Calculated properties

subsurface S interstitial in Mo(100), most stable subsurface site at depths of 2.15 to 4.3 Å, 1.3 S per nm² by r2SCAN+rVV10 on rescaled rev-vdW-DF2 geometries (remark: the same calculation in rev-vdW-DF2 missed its lab check on pure metals) → E_abs (S reference: H2S(g) − H2(g), exothermic if < 0) 3.53 eV, E_rel with respect to S_ads 6.99 eV
wurtzite-type AlN with lithium substituted on 4.17% and silicon on 8.33% of the cation sites, unstressed, one Al42Si4Li2N48 SQS, uniform polarity inversion across the flat-layer hexagonal state by r2SCAN+rVV10 → average volume per cation in the transition-state structure 19.35 Å^3, (c/a)_TS 1.289, calculated electronic band gap (at the transition state) 3.75 eV
amorphous oxide with a metal composition of In:Ga:Zn = 3:1:2, O atom (neighbours Ga at 1.84 Å (which has 4 O), Zn at 1.95 Å (4 O), Ga at 1.96 Å (5 O); 2.96 Å from the defect) at an O vacancy (charge 0; the missing O was bonded to 1 In, 1 Ga and 2 Zn; nearest metals In at 1.4 Å, Zn at 1.8 Å, Zn at 2.6 Å, Ga at 3.0 Å and Ga at 3.6 Å), 1 eV broadening, energies calibrated against the measured ZnO peak by r2SCAN with a full core hole (remark: such values missed their lab check; a learned potential made the glass) → O K-edge onset energy (σ = 0.25 Mb) 532.25 eV, O K-edge XAS intensity-weighted average energy (IWAE, 528–548 eV) 538.61 eV, O K-edge XANES peak energy (peak 1 of 2) 534.7 eV, O K-edge NEXAFS peak energy (2nd peak out of 2) 537.8 eV
o-hafnia in No. 29, Zr dopant on a Hf site, charge -1, spin 1/2, about C1 symmetry, nucleus: O with 3 Hf at 2.12 to 2.24 Å and 1 Zr at 2.22 Å, 2.22 Å from the atom with the most spin by HSE (remark: the electron may be partly the host's own) → l = 1 component of the spin population in the atom's PAW sphere 0.016 electrons
monoclinic zirconium dioxide, complex formed by a Cl dopant on an O site and a Nb dopant on a Zr site, charge -1, spin 1/2, on the O site with 3 Zr at a mean 2.09 Å, about C1 symmetry, nucleus: Nb with 6 O at 2.12 to 2.34 Å and 1 Cl at 2.39 Å, part of the defect and with the most spin by PBEsol on HSE06 geometries → integrated spin magnetization in the atom's Voronoi volume 0.681 electrons
amorphous oxide of Ga and Zn in the atomic ratio 5:1, O atom (bonded to 3 Ga; 3.27 Å from the defect) at an O vacancy holding one H (charge -1; as H on metal; the missing O was bonded to 2 Ga and 1 Zn; nearest metals Ga at 1.6 Å, Ga at 1.6 Å, Zn at 2.3 Å, Ga at 2.9 Å and Ga at 3.1 Å) by r²SCAN (remark: such values missed their lab check; a learned potential made the glass; metals trap two of the electrons) → C_Q (e²qQ/h) of ¹⁷O 5.58 MHz, asymmetry η_Q of the quadrupole coupling tensor 0.55
an As dangling bond (backed by one As, one Ga and one In) near the interface of Al2O3 on As-terminated In0.5Ga0.5As(001), 1.4 Å into the In0.5Ga0.5As from interface 2, the lower As-terminated (001) face of In0.5Ga0.5As against Al2O3, total charge 0, reaction: among the atoms of As-H + HF, a step that breaks As-H, As-H and Al-F and forms As-F and H-H by RPBE (remark: one path at one site in one model; not checked against measurements) → energy of the initial state with respect to a lone neutral passivated site and a free HF molecule -0.94 eV
nickel monoaluminide (NiAl) in No. 221, Ru randomly substituted for Ni, 2.8 defects per 100 lattice sites, i.e. 6% of the Ni sublattice by GGA-PBEsol → root mean square deviation (RMSD) of atomic positions from the lattice sites 0.03 Å, ε₁,max over all cells, relative to the perfect crystal at equal volume, ±2 points 0.2 %
orthorhombic (Pca2_1) Hf0.5Zr0.5O2(001) ferroelectric capacitor with W(110) electrodes at zero bias, 8 cation planes thick, ordered alloy, bcc W strained to fit the film, abrupt single-domain model, polarization counted from cubic fluorite, with 1 O added for each outermost cation at its top interface, at the top electrode by LDA on r2SCAN+rVV10 geometries (remark: the same calculation in r2SCAN+rVV10 missed its lab check; includes any change in the interface's bonding) → switching-induced shift of the electron injection barrier (P away from minus toward the electrode) 0.52 eV
substitutional B on the Si site at the Si-terminated NiSi2(111)/Ta-terminated WC-type TaN(0001) coincidence interface, Γ = 1/0.88 atoms/nm², 7:12 interface supercell, twisted by 10.9°, TaN lattice strained -1% and -1% by GGA-PBEsol (remark: not checked against measurements; an idealized interface, with no sites tried inside the TaN) → minimum segregation energy over all sites, relative to a substitutional site in bulk NiSi2 (negative if bound) -0.99 eV
alpha-cristobalite SiO2 (101) surface, single silanol coverage 4.9 /nm², reaction O-Mg(C5H5)* + O3 → O-Mg(C5H5O3)* (oxidant's insertion; following O-H* + MgCp2 → O-Mg(C5H5)* + CpH; the grafted Mg is bonded to one O and one OH of the surface), surface cell area 1.63 nm² by RPBE//r2SCAN+rVV10 (remark: not checked against measurements; a barrierless path may exist; a higher saddle may lie on the way; a spin crossing wasn't calculated; its electronic state is in doubt; one determinant describes ozone poorly; other bonds change too; the saddle covers only part of the step; the saddle may be that of another motion) → reverse barrier from an intermediate 1.11 eV, overall activation energy, largest rise from any state to a later one 0.18 eV
polar orthorhombic (Pca21) Hf0.5Zr0.5O2, (011) epitaxial film, biaxial strain of +3%, alloy modelled by one Hf16Zr16O64 SQS, spatially uniform switching by oxygen transit through the metal planes, via Pbcm by HSE06 on r2SCAN+rVV10 geometries → calculated electronic band gap (at the transition state) 5.62 eV